First-principles data

HSE predicts that orthorhombic Ag2CrO4 has a computed band gap of 2.93 eV. When it is measured, the band gap is 1.75 eV.
r²SCAN predicts that LaAg4Sc3S8 (space group P3m1) has a volume of 22.1 Å³ per atom.